gaseous GeCl(OH)3 (name: chlorotrihydroxygermane) was studied in binary-encounter-Bethe (BEB) theory on Hartree-Fock orbitals with an ωB97M-V threshold (remark: not checked against measurements), where its 100 eV total electron ionisation (EI) cross-section equals 10.4 Å², its 200 eV total electron ionisation (EI) cross-section equals 8.70 Å², its 500 eV total electron ionisation (EI) cross-section equals 5.30 Å² and its 1000 eV total electron ionisation (EI) cross-section equals 3.26 Å². Within binary-encounter-Bethe (BEB) theory on Hartree-Fock orbitals with an ωB97M-V threshold, gaseous AlEtCl2 (name: dichloro(ethyl)aluminium) (remark: not checked against measurements) is found to have a 100 eV total electron ionisation (EI) cross-section of 13.6 Å², a 200 eV total electron ionisation (EI) cross-section of 10.5 Å², a 500 eV total electron ionisation (EI) cross-section of 6.02 Å² and a 1000 eV total electron ionisation (EI) cross-section of 3.61 Å². Within binary-encounter-Bethe (BEB) theory on Hartree-Fock orbitals with an ωB97M-V threshold, gaseous TeO2Br (name: bromodioxotellurium) (remark: not checked against measurements; its ionization threshold is unsure) is found to have a 100 eV total electron ionisation (EI) cross-section of 9.54 Å², a 200 eV total electron ionisation (EI) cross-section of 7.70 Å², a 500 eV total electron ionisation (EI) cross-section of 4.57 Å² and a 1000 eV total electron ionisation (EI) cross-section of 2.78 Å². Within binary-encounter-Bethe (BEB) theory on Hartree-Fock orbitals with an ωB97M-V threshold, gaseous CS (name: carbon monosulfide) (remark: not checked against measurements) is found to have a 100 eV total electron ionisation (EI) cross-section of 5.03 Å², a 200 eV total electron ionisation (EI) cross-section of 3.83 Å², a 500 eV total electron ionisation (EI) cross-section of 2.17 Å² and a 1000 eV total electron ionisation (EI) cross-section of 1.30 Å². Within binary-encounter-Bethe (BEB) theory on Hartree-Fock orbitals with an ωB97M-V threshold, gaseous HfCl3(NCO) (name: trichloro(isocyanato)hafnium) (remark: not checked against measurements; Hartree-Fock's electronic state may differ from DFT's) is found to have a 100 eV total electron ionisation (EI) cross-section of 15.7 Å², a 200 eV total electron ionisation (EI) cross-section of 12.7 Å², a 500 eV total electron ionisation (EI) cross-section of 7.52 Å² and a 1000 eV total electron ionisation (EI) cross-section of 4.58 Å². gaseous SnF2Br (name: bromodifluorotin) was studied in binary-encounter-Bethe (BEB) theory on Hartree-Fock orbitals with an ωB97M-V threshold (remark: not checked against measurements), where its 100 eV total electron ionisation (EI) cross-section equals 8.29 Å², its 200 eV total electron ionisation (EI) cross-section equals 6.81 Å², its 500 eV total electron ionisation (EI) cross-section equals 4.14 Å² and its 1000 eV total electron ionisation (EI) cross-section equals 2.55 Å². gaseous GeF2(OH) (name: difluoro(hydroxo)germanium) was studied in binary-encounter-Bethe (BEB) theory on Hartree-Fock orbitals with an ωB97M-V threshold (remark: not checked against measurements), where its 100 eV total electron ionisation (EI) cross-section equals 6.05 Å², its 200 eV total electron ionisation (EI) cross-section equals 5.39 Å², its 500 eV total electron ionisation (EI) cross-section equals 3.48 Å² and its 1000 eV total electron ionisation (EI) cross-section equals 2.19 Å². gaseous ZnCl2(OMe2) (name: dichloro(dimethyl ether)zinc) was studied in binary-encounter-Bethe (BEB) theory on Hartree-Fock orbitals with an ωB97M-V threshold (remark: not checked against measurements), where its 100 eV total electron ionisation (EI) cross-section equals 15.4 Å², its 200 eV total electron ionisation (EI) cross-section equals 12.6 Å², its 500 eV total electron ionisation (EI) cross-section equals 7.71 Å² and its 1000 eV total electron ionisation (EI) cross-section equals 4.79 Å². Within binary-encounter-Bethe (BEB) theory on Hartree-Fock orbitals with an ωB97M-V threshold, gaseous PO2 (name: phosphorus dioxide) (remark: not checked against measurements) is found to have a 100 eV total electron ionisation (EI) cross-section of 4.97 Å², a 200 eV total electron ionisation (EI) cross-section of 4.26 Å², a 500 eV total electron ionisation (EI) cross-section of 2.65 Å² and a 1000 eV total electron ionisation (EI) cross-section of 1.65 Å². Within binary-encounter-Bethe (BEB) theory on Hartree-Fock orbitals with an ωB97M-V threshold, gaseous Mn(O2CH)2 (name: bis(formato)manganese) (remark: not checked against measurements; Hartree-Fock's electronic state may differ from DFT's) is found to have a 100 eV total electron ionisation (EI) cross-section of 11.7 Å², a 200 eV total electron ionisation (EI) cross-section of 10.4 Å², a 500 eV total electron ionisation (EI) cross-section of 6.70 Å² and a 1000 eV total electron ionisation (EI) cross-section of 4.23 Å². Within binary-encounter-Bethe (BEB) theory on Hartree-Fock orbitals with an ωB97M-V threshold, gaseous GeMe2F2 (name: difluorodimethylgermane) (remark: not checked against measurements) is found to have a 100 eV total electron ionisation (EI) cross-section of 9.75 Å², a 200 eV total electron ionisation (EI) cross-section of 8.22 Å², a 500 eV total electron ionisation (EI) cross-section of 5.07 Å² and a 1000 eV total electron ionisation (EI) cross-section of 3.14 Å². Within binary-encounter-Bethe (BEB) theory on Hartree-Fock orbitals with an ωB97M-V threshold, gaseous BrCl (name: bromine monochloride) (remark: not checked against measurements) is found to have a 100 eV total electron ionisation (EI) cross-section of 6.79 Å², a 200 eV total electron ionisation (EI) cross-section of 5.15 Å², a 500 eV total electron ionisation (EI) cross-section of 2.91 Å² and a 1000 eV total electron ionisation (EI) cross-section of 1.74 Å². gaseous TiF4(thf) (name: tetrafluoro(tetrahydrofuran)titanium) was studied in binary-encounter-Bethe (BEB) theory on Hartree-Fock orbitals with an ωB97M-V threshold (remark: not checked against measurements; Hartree-Fock's electronic state may differ from DFT's), where its 100 eV total electron ionisation (EI) cross-section equals 16.5 Å², its 200 eV total electron ionisation (EI) cross-section equals 14.5 Å², its 500 eV total electron ionisation (EI) cross-section equals 9.25 Å² and its 1000 eV total electron ionisation (EI) cross-section equals 5.81 Å². Within binary-encounter-Bethe (BEB) theory on Hartree-Fock orbitals with an ωB97M-V threshold, gaseous c-C4H8 (name: cyclobutane) (remark: not checked against measurements) is found to have a 100 eV total electron ionisation (EI) cross-section of 10.2 Å², a 200 eV total electron ionisation (EI) cross-section of 8.09 Å², a 500 eV total electron ionisation (EI) cross-section of 4.72 Å² and a 1000 eV total electron ionisation (EI) cross-section of 2.85 Å². Within binary-encounter-Bethe (BEB) theory on Hartree-Fock orbitals with an ωB97M-V threshold, gaseous Ga(SiCl3)Cl2 (name: dichloro(trichlorosilyl)gallium) (remark: not checked against measurements) is found to have a 100 eV total electron ionisation (EI) cross-section of 18.8 Å², a 200 eV total electron ionisation (EI) cross-section of 14.8 Å², a 500 eV total electron ionisation (EI) cross-section of 8.71 Å² and a 1000 eV total electron ionisation (EI) cross-section of 5.32 Å². Within binary-encounter-Bethe (BEB) theory on Hartree-Fock orbitals with an ωB97M-V threshold, gaseous MoF3Cl3 (name: trichlorotrifluoromolybdenum) (remark: not checked against measurements; Hartree-Fock's electronic state may differ from DFT's) is found to have a 100 eV total electron ionisation (EI) cross-section of 14.1 Å², a 200 eV total electron ionisation (EI) cross-section of 12.0 Å², a 500 eV total electron ionisation (EI) cross-section of 7.43 Å² and a 1000 eV total electron ionisation (EI) cross-section of 4.62 Å².